First-principles data

DFT-r2SCAN run on ThMn₃Al₂ (Cmmm, No. 65) finished: cell volume per atom = 18.0 Å^3/atom